Relaxed structures from a DFT study of one Zr atom on free-standing monolayer 1H-MoTe2 with one Te vacancy in the upper face

They can include metastable forms and reference structures, such as a clean host or a free molecule. Learned potentials proposed many of the starting structures, and made any amorphous part.

A slab (Mo21Te41Zr, net moment 2 μB), relaxed in r2SCAN+rVV10:
63
Lattice="15.928 3.0653 0 -10.6187 12.2614 0 0 0 18" pbc="T T F"
Te -0.002 0.032 7.06
Te -1.758 3.132 7.249
Te 1.765 3.138 7.242
Te 12.353 3.074 7.242
Te -7.056 12.264 7.249
Te 3.501 12.289 7.25
Te 7.114 12.277 7.243
Te 5.304 3.096 7.332
Te 8.844 3.105 7.347
Te -3.535 6.148 7.333
Te 0.007 6.199 7.31
Te 3.545 6.161 7.347
Te 7.077 6.163 7.35
Te 10.619 6.161 7.332
Te -5.283 9.203 7.31
Te -1.771 9.228 7.329
Te 1.778 9.242 7.333
Te 5.308 9.233 7.333
Te 8.842 9.223 7.347
Te -3.557 12.296 7.332
Te -0.037 12.283 7.31
Mo 1.671 1.007 8.952
Mo 14.245 4.058 8.953
Mo 5.316 13.424 8.954
Mo 5.266 1.051 9.109
Mo -3.517 4.083 9.109
Mo 0.009 4.128 9.064
Mo 3.516 4.084 9.112
Mo 7.07 4.118 9.143
Mo 10.658 4.118 9.112
Mo -5.301 7.177 9.127
Mo -1.766 7.182 9.123
Mo 1.77 7.197 9.127
Mo 5.31 7.193 9.143
Mo 8.852 7.179 9.143
Mo -7.078 10.236 9.064
Mo -3.546 10.247 9.123
Mo -0.002 10.256 9.123
Mo 3.557 10.29 9.11
Mo 7.057 10.288 9.112
Mo -1.783 13.312 9.127
Mo 1.755 13.32 9.064
Te -1.686 2.986 10.85
Te -7.219 12.275 10.849
Te 3.591 12.424 10.85
Zr -0.002 0.035 10.864
Te 1.691 2.989 10.857
Te 5.284 3.081 10.921
Te 8.876 3.099 10.916
Te 12.518 3.084 10.857
Te -3.526 6.13 10.913
Te 0.005 6.146 10.901
Te 3.525 6.137 10.915
Te 7.077 6.163 10.94
Te 10.643 6.151 10.921
Te -5.328 9.231 10.901
Te -1.771 9.228 10.919
Te 1.788 9.259 10.913
Te 5.305 9.258 10.921
Te 8.831 9.253 10.915
Te -3.577 12.296 10.913
Te 0.009 12.308 10.901
Te 7.023 12.415 10.858

A slab (Mo21Te41Zr), relaxed in r2SCAN+rVV10:
63
Lattice="15.928 3.0653 0 -10.6187 12.2614 0 0 0 18" pbc="T T F"
Zr -8.689 11.129 6.159
Te -10.599 12.239 8.05
Te -1.782 3.043 8.187
Te 1.782 3.069 8.163
Te 5.326 3.076 8.236
Te 8.854 3.062 8.245
Te 12.396 3.073 8.189
Te -3.547 6.117 8.24
Te -0.008 6.132 8.218
Te 3.538 6.112 8.244
Te 10.619 6.119 8.242
Te -5.316 9.182 8.226
Te -1.778 9.19 8.235
Te 1.77 9.184 8.235
Te 5.296 9.162 8.234
Te 8.855 9.172 8.24
Te 3.532 12.229 8.157
Te -3.534 12.251 8.227
Te -0.01 12.25 8.216
Te 7.084 6.126 8.258
Te -7.102 12.273 8.259
Te 7.045 12.253 8.261
Mo 1.627 1.061 9.923
Mo 14.286 4.008 9.901
Mo 5.188 13.368 9.921
Mo 5.323 1.033 10.014
Mo 3.52 4.05 10.022
Mo 0.008 4.053 9.976
Mo 7.085 4.082 10.045
Mo 10.647 4.074 10.022
Mo -5.317 7.148 10.036
Mo -1.775 7.141 10.025
Mo 1.763 7.137 10.027
Mo 5.298 7.138 10.045
Mo 8.861 7.147 10.048
Mo 12.403 7.121 10.019
Mo -7.069 10.198 10.033
Mo -3.558 10.211 10.028
Mo 0.002 10.216 10.022
Mo 3.547 10.233 10.016
Mo 7.064 10.179 10.02
Mo -1.771 13.269 10.026
Mo 1.797 13.276 9.974
Te -7.205 12.293 11.749
Te 6.973 12.338 11.747
Te -1.7 2.937 11.761
Te 1.701 2.991 11.808
Te 5.299 3.049 11.828
Te 8.881 3.051 11.826
Te 12.533 3.054 11.757
Te -3.532 6.1 11.82
Te -0.01 6.086 11.802
Te 3.517 6.094 11.826
Te 7.082 6.124 11.841
Te 10.647 6.108 11.831
Te -5.324 9.192 11.841
Te -1.771 9.191 11.817
Te 1.778 9.198 11.813
Te 5.296 9.198 11.83
Te 8.836 9.204 11.837
Te -3.555 12.256 11.824
Te 0.029 12.273 11.8
Te 3.556 12.335 11.808

A slab (Mo21Te41Zr), relaxed in r2SCAN+rVV10:
63
Lattice="15.928 3.0653 0 -10.6187 12.2614 0 0 0 18" pbc="T T F"
Zr 0.004 2.233 6.159
Te -0.003 0.024 8.05
Te 5.334 3.066 8.234
Te 8.854 3.068 8.244
Te 12.367 3.069 8.163
Te -3.545 6.136 8.227
Te 0.003 6.127 8.226
Te 3.546 6.143 8.24
Te 10.589 6.135 8.236
Te -5.307 9.188 8.216
Te -1.773 9.187 8.235
Te 1.774 9.191 8.24
Te 5.307 9.197 8.242
Te 8.837 9.198 8.244
Te -0.009 12.249 8.218
Te -7.059 12.266 8.157
Te -3.541 12.263 8.234
Te 3.552 12.257 8.186
Te 7.057 12.259 8.189
Te -1.78 3.035 8.259
Te 1.783 3.035 8.261
Te 7.069 6.132 8.258
Mo 1.745 0.869 9.921
Mo 14.184 3.939 9.923
Mo 5.302 13.428 9.901
Mo 5.28 1.015 10.016
Mo 0 4.101 10.032
Mo 3.569 4.088 10.02
Mo 7.086 4.079 10.044
Mo 10.649 4.084 10.021
Mo -1.766 7.136 10.028
Mo 1.765 7.143 10.036
Mo -5.308 7.154 10.026
Mo 5.296 7.161 10.047
Mo 8.839 7.155 10.045
Mo 12.36 7.154 10.014
Mo -7.098 10.24 9.974
Mo -3.551 10.215 10.022
Mo 0 10.214 10.025
Mo 3.547 10.241 10.019
Mo 7.064 10.244 10.022
Mo -1.765 13.28 10.027
Mo 1.784 13.302 9.976
Te -1.746 2.936 11.749
Te 1.744 2.93 11.747
Te 5.303 3.048 11.829
Te 12.475 3.038 11.808
Te 8.88 3.06 11.825
Te -3.539 6.115 11.824
Te -0.001 6.115 11.84
Te 3.527 6.111 11.837
Te 7.072 6.131 11.841
Te 10.626 6.125 11.828
Te -5.346 9.21 11.799
Te -1.777 9.192 11.817
Te 1.781 9.213 11.82
Te 5.303 9.227 11.831
Te 8.834 9.226 11.826
Te -7.163 12.233 11.808
Te -3.557 12.262 11.813
Te 0.032 12.27 11.802
Te 3.604 12.381 11.761
Te 7.004 12.387 11.757

A slab (Mo21Te41Zr, net moment 2 μB), relaxed in r2SCAN+rVV10:
63
Lattice="15.928 3.0653 0 -10.6187 12.2614 0 0 0 18" pbc="T T F"
Te 12.322 3.045 7.112
Te -1.782 3.129 7.109
Te 1.783 3.138 7.109
Te -7.018 12.238 7.105
Te 3.486 12.218 7.105
Te 7.131 12.215 7.108
Te 8.821 3.062 7.225
Te -3.54 6.147 7.216
Te 7.079 6.13 7.24
Te 3.55 6.158 7.223
Te -1.773 9.196 7.217
Te 1.752 9.189 7.215
Te 8.864 9.174 7.225
Te -3.528 12.251 7.215
Te 0 6.131 7.339
Te -5.314 9.195 7.339
Te -0.002 12.263 7.339
Te 5.287 3.056 7.351
Te 10.636 6.117 7.351
Te 5.311 9.22 7.352
Te 0.001 0 7.471
Mo 2.013 1.164 8.919
Mo 13.922 4.224 8.924
Mo 5.307 13.003 8.919
Mo -0.001 3.941 9.007
Mo 10.624 3.951 9.043
Mo -3.419 4.147 9.039
Mo 3.418 4.152 9.041
Mo -7.211 10.293 9.007
Mo 3.423 10.293 9.038
Mo 7.193 10.294 9.042
Mo -5.32 13.146 9.039
Mo 1.897 13.358 9.007
Mo 7.14 4.123 9.065
Mo -5.307 7.06 9.056
Mo 5.31 7.081 9.065
Mo -1.849 7.199 9.053
Mo 1.848 7.204 9.055
Mo 8.785 7.188 9.066
Mo -0.003 10.127 9.053
Mo -3.464 10.262 9.053
Mo -1.855 13.326 9.056
Zr -10.609 12.257 10.434
Te 0 6.093 10.743
Te -5.347 9.215 10.744
Te 5.308 9.236 10.75
Te 0.033 12.282 10.743
Te 5.273 3.046 10.75
Te 10.652 6.11 10.752
Te -1.732 3.01 10.87
Te 1.73 3.014 10.868
Te 8.847 3.058 10.892
Te 12.456 3.057 10.87
Te -3.531 6.129 10.889
Te 3.534 6.137 10.892
Te 7.078 6.13 10.895
Te -1.772 9.196 10.889
Te 1.764 9.206 10.889
Te 8.854 9.198 10.892
Te -7.148 12.258 10.87
Te -3.547 12.254 10.889
Te 3.567 12.32 10.868
Te 7.05 12.325 10.871

A slab (Mo21Te41Zr, net moment 2 μB), relaxed in r2SCAN+rVV10:
63
Lattice="15.928 3.0653 0 -10.6187 12.2614 0 0 0 18" pbc="T T F"
Te -10.441 12.185 6.948
Te -6.903 12.189 7.066
Te 8.7 2.971 7.224
Te -3.493 6.224 7.178
Te -5.256 9.15 7.242
Te 7.121 12.185 7.157
Te 3.591 12.273 7.238
Te 1.772 3.023 7.261
Te 5.278 3.031 7.33
Te 12.308 3.028 7.332
Te 3.547 6.09 7.32
Te 7.083 6.082 7.333
Te 0.051 6.188 7.274
Te 8.886 9.13 7.273
Te -1.694 9.188 7.283
Te 1.831 9.214 7.296
Te 5.34 9.154 7.312
Te -3.493 12.195 7.255
Te 0.013 12.274 7.339
Te -1.687 3.073 7.357
Te 10.669 6.058 7.443
Mo 1.952 0.783 8.851
Mo 5.448 13.34 8.9
Mo -7.077 10.219 8.951
Mo -5.287 13.172 9.044
Mo 3.473 4.019 9.091
Mo 7.07 4.029 9.131
Mo 0.044 4.212 9.089
Mo -3.476 4.453 9.133
Mo -5.273 7.115 9.058
Mo 5.314 7.099 9.118
Mo 8.822 7.149 9.124
Mo -1.752 7.151 9.093
Mo 1.801 7.179 9.103
Mo -3.495 10.178 9.058
Mo 0.048 10.21 9.094
Mo 7.148 10.215 9.051
Mo 3.6 10.258 9.073
Mo 1.852 13.246 9.095
Mo -1.84 13.266 9.112
Mo 10.322 3.766 9.154
Mo 12.606 4.965 9.183
Zr -0.72 1.012 9.348
Te 1.647 2.766 10.777
Te -5.343 9.202 10.795
Te -7.093 12.158 10.825
Te 3.724 12.381 10.818
Te 7.092 12.35 10.792
Te 5.237 2.968 10.86
Te 3.523 6.066 10.901
Te 7.072 6.094 10.922
Te 10.644 6.088 10.861
Te 0.049 6.191 10.918
Te -1.725 9.205 10.88
Te 1.849 9.243 10.89
Te 5.357 9.207 10.858
Te 8.872 9.208 10.885
Te -3.567 12.173 10.891
Te 0.022 12.257 10.868
Te 12.353 2.968 10.977
Te -1.748 3.269 10.993
Te -3.542 6.309 11.003
Te 8.672 2.936 11.052

A slab (Mo21Te41Zr), relaxed in r2SCAN+rVV10:
63
Lattice="15.928 3.0653 0 -10.6187 12.2614 0 0 0 18" pbc="T T F"
Te -6.833 12.234 6.975
Te 7.451 12.162 7.019
Te 8.746 3.039 7.135
Te -3.458 6.261 7.125
Te 1.671 9.14 7.106
Te 9.043 9.091 7.103
Te -5.157 9.16 7.142
Te -0.137 12.227 7.129
Te 3.266 12.208 7.063
Te 5.267 3.111 7.248
Te -1.748 3.207 7.242
Te 3.524 6.149 7.238
Te 0.013 6.206 7.188
Te 7.082 6.178 7.244
Te -1.737 9.202 7.196
Te 5.349 9.375 7.246
Te -3.497 12.261 7.205
Te 1.633 2.969 7.295
Te 12.465 3.04 7.316
Te 10.706 6.086 7.38
Te 5.588 14.632 7.712
Mo 5.367 11.823 8.763
Mo 2.225 0.831 8.896
Mo 3.255 10.199 8.94
Mo 7.478 10.201 8.941
Mo -6.818 10.32 8.9
Mo 3.458 4.086 9.018
Mo 7.087 4.112 9.03
Mo -5.231 7.13 8.997
Mo -1.739 7.207 9.042
Mo 1.751 7.207 9.027
Mo 5.301 7.226 8.998
Mo 8.856 7.205 9.042
Mo -3.477 10.2 8.997
Mo -0.007 10.216 9.001
Mo 1.503 13.182 8.976
Mo -5.268 13.269 8.982
Mo -1.788 13.303 9.027
Mo 10.365 3.813 9.074
Mo -0.04 4.343 9.084
Mo -3.446 4.51 9.085
Mo 12.646 5.016 9.133
Zr -0.509 1.484 9.216
Te 5.35 9.445 10.615
Te 3.498 12.373 10.641
Te 7.217 12.405 10.618
Te 1.662 2.875 10.771
Te 12.392 2.954 10.844
Te 5.253 3.074 10.775
Te 10.655 6.107 10.784
Te 3.541 6.163 10.795
Te 7.046 6.199 10.806
Te -5.251 9.207 10.782
Te -1.744 9.245 10.832
Te -3.536 12.25 10.799
Te 0.033 6.265 10.917
Te 1.731 9.219 10.875
Te 8.978 9.19 10.888
Te -6.935 12.195 10.88
Te -0.09 12.223 10.874
Te 8.7 3.013 10.957
Te -1.798 3.333 11.025
Te -3.51 6.351 10.957

A slab (Mo21Te41Zr, net moment 2 μB), relaxed in r2SCAN+rVV10:
63
Lattice="15.928 3.0653 0 -10.6187 12.2614 0 0 0 18" pbc="T T F"
Te 8.673 2.936 6.947
Te 12.354 2.968 7.024
Te -1.748 3.269 7.007
Te -3.542 6.309 6.997
Te 5.237 2.968 7.139
Te 3.523 6.065 7.099
Te 7.072 6.094 7.078
Te 10.644 6.089 7.139
Te 0.049 6.191 7.082
Te -1.725 9.205 7.119
Te 1.85 9.242 7.11
Te 5.357 9.207 7.141
Te 8.872 9.209 7.114
Te -3.567 12.174 7.108
Te 0.023 12.256 7.131
Te 1.646 2.765 7.224
Te -5.343 9.202 7.204
Te -7.094 12.159 7.174
Te 3.724 12.381 7.181
Te 7.091 12.351 7.208
Zr -0.721 1.014 8.654
Mo 10.322 3.767 8.845
Mo 12.606 4.967 8.817
Mo 3.473 4.018 8.909
Mo 7.07 4.029 8.868
Mo 0.044 4.213 8.911
Mo -3.476 4.454 8.868
Mo -5.273 7.114 8.942
Mo 5.314 7.099 8.881
Mo 8.822 7.15 8.876
Mo -1.752 7.151 8.907
Mo 1.801 7.179 8.897
Mo -3.495 10.178 8.941
Mo 0.048 10.209 8.905
Mo 7.149 10.215 8.948
Mo 3.6 10.258 8.926
Mo 1.853 13.245 8.905
Mo -1.839 13.267 8.887
Mo -7.078 10.22 9.049
Mo -5.288 13.173 8.956
Mo 1.951 0.782 9.149
Mo 5.447 13.341 9.1
Te -1.688 3.074 10.644
Te 10.668 6.058 10.557
Te 1.772 3.022 10.739
Te 5.279 3.031 10.669
Te 12.308 3.028 10.667
Te 3.547 6.09 10.679
Te 7.083 6.082 10.666
Te 0.051 6.188 10.726
Te 8.886 9.13 10.727
Te -1.694 9.188 10.717
Te 1.831 9.214 10.703
Te 5.34 9.154 10.687
Te -3.493 12.196 10.743
Te 0.013 12.274 10.661
Te 8.7 2.971 10.776
Te -3.493 6.225 10.822
Te -5.256 9.15 10.757
Te 7.121 12.186 10.842
Te 3.591 12.272 10.762
Te -6.903 12.189 10.934
Te -10.441 12.185 11.053

A slab (Mo21Te41Zr, net moment 2 μB), relaxed in r2SCAN+rVV10:
63
Lattice="15.928 3.0653 0 -10.6187 12.2614 0 0 0 18" pbc="T T F"
Te -1.734 3.01 7.131
Te 1.727 3.012 7.131
Te 8.845 3.06 7.109
Te 12.453 3.058 7.132
Te -3.531 6.13 7.111
Te 3.533 6.138 7.108
Te 7.078 6.132 7.106
Te -1.771 9.197 7.112
Te 1.765 9.207 7.112
Te 8.854 9.2 7.109
Te -7.147 12.258 7.133
Te -3.547 12.255 7.112
Te 3.567 12.324 7.132
Te 7.051 12.326 7.131
Te 5.273 3.047 7.249
Te 10.651 6.112 7.249
Te 5.309 9.238 7.248
Te 0 6.092 7.255
Te -5.345 9.216 7.255
Te 0.032 12.283 7.255
Zr -0.001 0.006 7.564
Mo 7.139 4.125 8.935
Mo -5.307 7.062 8.945
Mo 5.308 7.083 8.935
Mo -1.848 7.198 8.946
Mo 1.846 7.203 8.944
Mo 8.786 7.189 8.935
Mo -0.002 10.131 8.947
Mo -3.464 10.263 8.947
Mo -1.853 13.327 8.945
Mo -0.002 3.941 8.993
Mo 10.623 3.953 8.959
Mo -3.419 4.149 8.962
Mo 3.416 4.151 8.958
Mo -7.207 10.292 8.994
Mo 3.426 10.294 8.962
Mo 7.192 10.293 8.958
Mo -5.319 13.149 8.962
Mo 1.894 13.357 8.994
Mo 2.009 1.162 9.08
Mo 13.916 4.227 9.08
Mo 5.308 13.01 9.079
Te -0.002 0.002 10.531
Te 5.286 3.058 10.65
Te 10.636 6.118 10.65
Te 0 6.132 10.662
Te -5.312 9.196 10.663
Te 5.311 9.221 10.65
Te -0.002 12.264 10.663
Te 8.82 3.063 10.776
Te -3.539 6.148 10.784
Te 7.077 6.133 10.759
Te 3.549 6.157 10.775
Te -1.771 9.197 10.782
Te 1.753 9.19 10.784
Te 8.864 9.176 10.775
Te -3.527 12.253 10.785
Te 12.318 3.044 10.891
Te -1.782 3.132 10.893
Te 1.782 3.137 10.891
Te -7.017 12.239 10.894
Te 3.487 12.22 10.893
Te 7.13 12.217 10.89

A slab (Mo21Te41Zr, net moment 2 μB), relaxed in r2SCAN+rVV10:
63
Lattice="15.928 3.0653 0 -10.6187 12.2614 0 0 0 18" pbc="T T F"
Zr 14.155 4.087 6.277
Te 1.836 3.088 8.018
Te -10.508 12.2 8.009
Te 3.553 12.198 8.014
Te 8.839 3.047 8.117
Te 12.324 2.994 8.074
Te 5.342 3.053 8.124
Te -1.741 3.153 8.073
Te -3.531 6.14 8.107
Te 3.579 6.128 8.12
Te 7.1 6.117 8.135
Te 10.621 6.128 8.095
Te 0.047 6.163 8.093
Te -5.281 9.179 8.111
Te -1.754 9.17 8.116
Te 1.795 9.181 8.109
Te 5.338 9.171 8.123
Te 8.872 9.18 8.125
Te -3.512 12.24 8.12
Te -0.01 12.202 8.094
Te 7.121 12.209 8.055
Te -7.009 12.251 8.053
Mo 14.215 4.053 9.71
Mo 1.784 1.039 9.754
Mo 0.082 4.084 9.845
Mo 1.811 13.212 9.845
Mo 5.297 13.266 9.754
Mo 3.549 4.066 9.893
Mo 7.103 4.073 9.927
Mo 10.637 4.086 9.88
Mo -5.285 7.139 9.915
Mo -1.744 7.121 9.904
Mo 5.335 7.138 9.926
Mo 8.881 7.137 9.918
Mo 12.398 7.137 9.879
Mo 1.805 7.151 9.909
Mo -7.072 10.213 9.871
Mo -3.515 10.197 9.914
Mo 0.02 10.186 9.907
Mo 3.563 10.226 9.889
Mo 7.102 10.215 9.903
Mo -5.292 13.262 9.902
Mo -1.738 13.264 9.909
Te -1.671 2.947 11.595
Te 12.539 3.038 11.594
Te -7.169 12.261 11.643
Te 7.03 12.342 11.642
Te 1.753 2.968 11.658
Te 5.312 3.04 11.702
Te 8.901 3.05 11.705
Te -3.51 6.091 11.701
Te 0.039 6.09 11.684
Te 3.556 6.098 11.709
Te 7.109 6.119 11.723
Te 10.67 6.103 11.699
Te -5.317 9.198 11.693
Te -1.747 9.165 11.707
Te 1.811 9.198 11.703
Te 5.327 9.207 11.701
Te 8.863 9.198 11.711
Te -3.527 12.247 11.705
Te 0.051 12.244 11.685
Te 3.614 12.327 11.66

A slab (Mo21Te41Zr), relaxed in r2SCAN+rVV10:
63
Lattice="15.928 3.0653 0 -10.6187 12.2614 0 0 0 18" pbc="T T F"
Te 8.697 3.01 7.043
Te -1.798 3.33 6.972
Te -3.513 6.348 7.043
Te 0.032 6.262 7.084
Te 1.729 9.214 7.124
Te 8.975 9.188 7.112
Te -6.94 12.192 7.124
Te -0.094 12.218 7.126
Te 1.662 2.872 7.23
Te 12.388 2.949 7.153
Te 5.251 3.07 7.227
Te 10.654 6.104 7.215
Te 3.54 6.159 7.205
Te 7.044 6.195 7.194
Te -5.255 9.205 7.221
Te -1.748 9.242 7.168
Te -3.54 12.247 7.202
Te 5.348 9.442 7.386
Te 3.495 12.369 7.359
Te 7.213 12.404 7.384
Zr -0.51 1.477 8.782
Mo 10.364 3.809 8.924
Mo -0.042 4.339 8.916
Mo -3.446 4.505 8.913
Mo 12.647 5.011 8.863
Mo 3.457 4.083 8.984
Mo 7.086 4.109 8.971
Mo -5.233 7.126 9.003
Mo -1.741 7.204 8.957
Mo 1.75 7.203 8.973
Mo 5.3 7.223 9.003
Mo 8.854 7.202 8.957
Mo -3.48 10.197 9.005
Mo -0.01 10.21 8.999
Mo 1.5 13.177 9.022
Mo -5.271 13.265 9.02
Mo -1.791 13.3 8.973
Mo 2.22 0.829 9.107
Mo 3.252 10.195 9.06
Mo 7.475 10.198 9.06
Mo -6.823 10.317 9.103
Mo 5.363 11.82 9.239
Te 5.583 14.633 10.301
Te 10.707 6.083 10.617
Te 1.633 2.969 10.707
Te 12.464 3.035 10.68
Te 5.266 3.109 10.754
Te -1.749 3.201 10.757
Te 3.523 6.146 10.764
Te 0.011 6.202 10.811
Te 7.082 6.175 10.756
Te -1.739 9.197 10.804
Te 5.347 9.373 10.755
Te -3.5 12.258 10.796
Te 8.746 3.036 10.865
Te -3.46 6.256 10.873
Te 1.668 9.136 10.895
Te 9.041 9.087 10.898
Te -5.16 9.156 10.859
Te -0.14 12.222 10.869
Te 3.261 12.203 10.938
Te -6.836 12.231 11.028
Te 7.446 12.159 10.983
